Computed values

| compound | symmetry | system | functional | remark | result | measured |
|---|---|---|---|---|---|---|
| CuMgP2O7 | P-1 | - | r²SCAN and HSE06 | - | strongest infrared line 1144 cm-1; strongest infrared line's intensity 1612 km/mol; total infrared intensity 8165 km/mol; highest polar longitudinal frequency 1266 cm-1 | - |
| SrCo2O4 | P2_1/m, monoclinic | at a temperature of 300 K | r²SCAN+U | - | lattice thermal conductivity (a) 33 W/(m K); lattice thermal conductivity (b) 24 W/(m K); lattice thermal conductivity (c) 12 W/(m K) | - |
| RhSbP | P21/c | at 300 K | r2SCAN meta-GGA | - | frequency below which heat is carried (50%) 66 cm-1; frequency below which heat is carried (90%) 125 cm-1 | - |
| ZrRuI6 | P31m, trigonal | at a temperature of 300 K | r²SCAN+rVV10 | - | frequency below which heat is carried in 100 nm grains (50%) 36 cm-1; frequency below which heat is carried in 100 nm grains (90%) 78 cm-1 | - |
| Ti4GeSi3 | P2_1/m, monoclinic | at a temperature of 300 K | r2SCAN meta-GGA | metallic, and in good metals electrons carry most of the heat; the lattice part leaves out scattering by electrons, so may be too high | electronic thermal conductivity by Wiedemann Franz at 300 K 29 W/(m K); lattice thermal conductivity 18 W/(m K); isotopically pure lattice thermal conductivity 19 W/(m K); lattice thermal conductivity in 100 nm grains 9.7 W/(m K); lattice thermal diffusivity 7.4 mm²/s; isochoric heat capacity 2.37 MJ/(m³ K); heat capacity weighted anharmonic linewidth percent of frequency 0.45 | - |
| Mn3PSe8 | R-3m, rhombohedral | - | r²SCAN+rVV10 | - | nearest neighbours (Mn–Se) 2.46 Å; nearest neighbours (P–Se) 2.46 Å | - |
| AgScSnSe4 | Imma | - | r²SCAN+rVV10 | - | rms displacement at 298 K (Sn, a) 0.129 Å; rms displacement at 298 K (Sn, b) 0.107 Å; rms displacement at 298 K (Sn, c) 0.117 Å; rms displacement at 298 K (Se, a) 0.119 Å; rms displacement at 298 K (Se, b) 0.110 Å; rms displacement at 298 K (Se, c) 0.115 Å | - |
| Ti3O3N2 | Cm, monoclinic | - | r2SCAN meta-GGA | - | rms displacement at 298 K (N, a) 0.073 Å; rms displacement at 298 K (N, b) 0.059 Å; rms displacement at 298 K (N, c) 0.064 Å | - |
| Sr2(CN2)Cl2 | C2/m, monoclinic | - | r2SCAN meta-GGA | - | electronic permittivity 2.95; ionic permittivity 3.95; refractive index 1.72; birefringence 0.202; reflectance below the gap 0.070; electronic polarisability 14.0 Å³ per formula unit | - |
| FePt2Cu | P4/mmm | - | DFT (PBEsol) | - | phonon-limited resistivity at 300 K 20.0 μΩ cm | - |
| GaMoO4F | P4/nmm, tetragonal | electron transport | r²SCAN with spin–orbit coupling | - | Seebeck coefficient at 600 K (doping 1e+18 per cm³) -716 μV/K; Seebeck coefficient at 600 K (doping 1e+19 per cm³) -517 μV/K; Seebeck coefficient at 600 K (doping 1e+20 per cm³) -320 μV/K; Seebeck coefficient at 600 K (doping 1e+21 per cm³) -135 μV/K | - |
| Y5Ru2 | C2/c, monoclinic | - | r2SCAN meta-GGA | - | resistivity rise at 300 K 0.35 % per K; resistivity at 77 K 34 μΩ cm; resistivity of 8nm wire along best of three axes at 300 K 170 μΩ cm; current weighted mean free path at 300 K 2.1 nm; Drude lifetime at 300 K 8.4 fs; electronic thermal conductivity by Wiedemann Franz at 300 K 4.2 W/(m K) | - |
| MnAu2 | I4/mmm, tetragonal | - | r2SCAN meta-GGA | - | rms displacement at 298 K (Mn, c) 0.095 Å; rms displacement at 298 K (Mn, perpendicular to c) 0.092 Å; rms displacement at 298 K (Au, c) 0.086 Å; rms displacement at 298 K (Au, perpendicular to c) 0.103 Å | - |
| columbite-type MgV2O6 | - | electron transport | r²SCAN with spin–orbit coupling | The electrons are so heavy that they may hop rather than move in bands, which the calculation assumes | Seebeck coefficient at 600 K (doping 1e+18 per cm³) -813 μV/K; Seebeck coefficient at 600 K (doping 1e+19 per cm³) -615 μV/K; Seebeck coefficient at 600 K (doping 1e+20 per cm³) -417 μV/K; Seebeck coefficient at 600 K (doping 1e+21 per cm³) -222 μV/K | - |
| CaMn2SnO6 | R3, rhombohedral | - | r²SCAN+U | - | energy of formation -2.26 eV/atom | - |
| BaZnO2 | P3121 | holes | r²SCAN with spin–orbit coupling | - | Seebeck coefficient at 900 K (doping 1e+18 per cm³) 851 μV/K; Seebeck coefficient at 900 K (doping 1e+19 per cm³) 653 μV/K; Seebeck coefficient at 900 K (doping 1e+20 per cm³) 455 μV/K; Seebeck coefficient at 900 K (doping 1e+21 per cm³) 260 μV/K | - |
| Ga7AlP8 | F-43m, cubic | positive charge carriers (holes) | r²SCAN with spin–orbit coupling | - | highest power factor over relaxation time (300 K) 16 ×10¹⁰ W/(m K² s); highest power factor over relaxation time (600 K) 45 ×10¹⁰ W/(m K² s); highest power factor over relaxation time (900 K) 78 ×10¹⁰ W/(m K² s) | - |
| Ag6GeO4(SO4) | I41/amd | holes | HSE06 with spin–orbit coupling | - | Seebeck coefficient at 600 K (doping 1e+18 per cm³) 612 μV/K; Seebeck coefficient at 600 K (doping 1e+19 per cm³) 418 μV/K; Seebeck coefficient at 600 K (doping 1e+20 per cm³) 224 μV/K; Seebeck coefficient at 600 K (doping 1e+21 per cm³) 60 μV/K | - |
| LaY3Sc4O12 | Pm, monoclinic | - | r2SCAN meta-GGA | - | switching barrier upper bound 182 meV/atom; polar well depth upper bound 182 meV/atom; ideal switching field upper bound 813 MV/cm; non-polar reference's energy above the crystal 182 meV/atom | - |
| ZrO2 | P4_2/nmc, tetragonal | - | r2SCAN meta-GGA | - | strongest infrared line 439 cm-1; strongest infrared line's intensity 1987 km/mol; total infrared intensity 3833 km/mol; highest polar longitudinal frequency 745 cm-1 | ZrO2 (fluorite, Fm-3m): zone-centre LO phonon 680 cm⁻¹ |
| LaFeN2 | P3_121, trigonal | - | r2SCAN meta-GGA | - | rms displacement along one axis at 0 K (La) 0.034 Å; rms displacement along one axis at 0 K (Fe) 0.037 Å; rms displacement along one axis at 0 K (N) 0.059 Å | - |
| SrAl2Ge2 | P-3m1 | - | HSE06 with spin–orbit coupling | - | undoped Seebeck coefficient with scattering by density of states (300 K) -3 μV/K; undoped Seebeck coefficient with scattering by density of states (600 K) -16 μV/K; undoped Seebeck coefficient with scattering by density of states (900 K) -29 μV/K | - |
| Co2As2O5 | P-1 | - | r²SCAN+U and HSE06 | - | highest polar longitudinal frequency 818 cm-1 | - |
| half-Heusler HfCoSb | F-43m, cubic | - | r2SCAN meta-GGA | - | vibrational free energy (50 K) 32 meV/atom; vibrational free energy (100 K) 29 meV/atom; vibrational free energy (200 K) 12 meV/atom; vibrational free energy (298 K) -16 meV/atom; vibrational free energy (600 K) -145 meV/atom; vibrational free energy (1000 K) -376 meV/atom | - |